Calculated properties

Compound; Space group; System; Theory; Mean distance to the nearest neighbour [Å]; Mean distance from the Pb site to its 5 nearest neighbours [Å]
hexagonal ZnIn2PbO6; P-6m2; at the lattice parameters of ZnIn2SnO6; PBE; 2.082; 2.079